DFT results

## RaScF$_5$ (space group No. 63)
r2SCAN shifted to the HSE06 gap results
direct-transition absorption onset at α = 1 × 10⁴ cm⁻¹: 7.95 eV
computed excess of the optical onset over the energy gap: 0.27 eV
direct-transition absorption onset at α = 10 × 10⁴ cm⁻¹: 8.32 eV
absorption coefficient at 589 nm from direct transitions: 0.00 per μm
photovoltaic efficiency limit of a 0.5 μm film from direct optical transitions: 0.0 %

## Ti$_4$NbBi$_4$ (space group No. 87)
DFT-r2SCAN results
B$_0$: 61 GPa

## Cs4Pr6OsI13 (space group C2/m)
r2SCAN+rVV10 results
number of 5p electrons per iodine atom in filled states: 5.4
centre of gravity of the occupied I 5p states with respect to the top of the valence band: -4.25 eV

## Os$_2$Si$_3$ (space group No. 60)
DFT-r2SCAN results
E$_f$: -0.4 eV per atom
experiment: formation enthalpy -49.5 kcal/mol (298 K)

## LiCm(CN$_2$)$_2$ (space group No. 11)
DFT-r2SCAN results
total moment μ$_{tot}$: 0.00 μB per formula unit

## AgSiF5 (space group No. 15)
r2SCAN with spin–orbit coupling results
VB spin splitting: 0.00 meV
valence-band spin-splitting coefficient α: 0.00 eV Å
magnitude of the conduction-band spin splitting: 0.00 meV
spin-splitting parameter α of the conduction band: 0.00 eV Å

## La4Ga3Ge (space group Pmm2)
DFT-r2SCAN results
volume per atom: 28 Å3/atom

## HfTaMo (space group No. 74)
DFT-r2SCAN results
ħω_p (intraband, unscreened): 4.49 eV
lowest unscreened intraband plasma energy over electric-field directions: 4.11 eV
ħω of the lowest plasmon: 20.58 eV
total solar absorptance of an opaque surface: 38 %
visible light transmittance of a 10 nm film: 12 %
spectral width of the indefinite-permittivity range: 0.00 eV